CuInSe2 in P-4m2, +2% biaxial strain in the (001) plane
functional: PET-OMat-S (machine-learned potential)
strain energy per atom: 3.667 meV atom⁻¹
average in-plane stress (tensile positive): 1.132 GPa

Ge3Sb4 in P63/m
functional: DFT-PBEsol
calculated bandgap: 0.00 eV

AlCl3, 2D slab, biaxial in-plane strain ε = -2%
functional: DFT-r2SCAN
frequency of the lowest Γ-point optical mode (negative values denote imaginary frequencies): 122.5 cm^-1

BaSb2Fe2O7 in R32
functional: PBE+U
a-axis lattice constant: 5.653 angstrom
lattice parameter c: 24.97 angstrom

ZrOSe in F-43m
functional: DFT-PBE
average volume per atom: 18.0 Å³/atom

Al2Ti in Fm-3m
functional: DFT (LDA)
density of states within about 0.2 eV of the Fermi energy: 0.651 states/eV per atom
mean carrier speed at the Fermi energy: 4.342 10⁵ m/s

AlTaO4 in Pbcn, -2% biaxial strain in the (100) plane
functional: HSE06@PBE
remark: doubtful: the k-points may have missed a band edge, or a crossing of bands
calculated bandgap: 5.29 eV

ScSb3SeTe5 in Cm
functional: MACE-MPA-0+D3(BJ) (machine-learned potential)
remark: doubtful: it relaxed to a cell whose proportions differ from the given one's by over 8%
compression modulus: 34 GPa

ZnNi4Zr in F-43m
functional: DFT (LDA)
density of states within about 0.2 eV of the Fermi energy: 0.583 states/eV per atom

ScInZn4O7 in P63/mmc
functional: DFT-r2SCAN
Voigt–Reuss–Hill shear modulus: 51.13 GPa
isotropic Young's modulus in the Voigt–Reuss–Hill (VRH) scheme: 138.1 GPa
elastic tensor component C11: 237.7 GPa
elastic tensor component C12: 147.0 GPa
elastic tensor component C13: 95.56 GPa

tetragonal HfO2
functional: revPBE
frequency of the lowest Γ-point optical mode (negative values denote imaginary frequencies): -38.05 cm^-1
average electronic part of the relative permittivity: 5.016
n_∞ (orientational average): 2.240
linear birefringence (e-ray index minus o-ray index): -0.133
expt.: HfO2 (phase not stated): electronic permittivity 4 (refractive index squared), refractive index 1.95 (infrared)

BaCs in C2/m, uniaxial strain ε = +1% along [010]
functional: DFT-PBEsol
a-axis lattice constant: 9.401 angstrom
cell length b: 28.65 angstrom
lattice parameter c: 4.569 angstrom
density ρ: 2.917 g/cc
average nearest-neighbor distance: 4.480 angstrom
smallest first-neighbour distance of cesium: 4.390 angstrom

ordered Mg0.25Zn0.75O in Cm
functional: DFT-PBEsol
average volume per atom: 11.8 Å³/atom

NbYO4 in P21, (001)-plane biaxial strain: -3%
functional: DFT-r2SCAN
remark: doubtful
smallest first-neighbour distance of oxygen: 1.900 angstrom

TlSbSeTe in Pmm2, keeping the TlSbSTe lattice
functional: rVV10
average nearest-neighbor distance: 3.058 angstrom
⟨d⟩ from the Se site to its 6 NNs: 3.065 angstrom

AgCo3W2 in R-3m
functional: DFT-PBE
density of states within about 0.2 eV of the Fermi energy: 1.569 states/eV per atom
spin polarization around the Fermi energy: -29.23 %
maximum spin magnetic moment on a single atom: 1.359 Bohr magnetons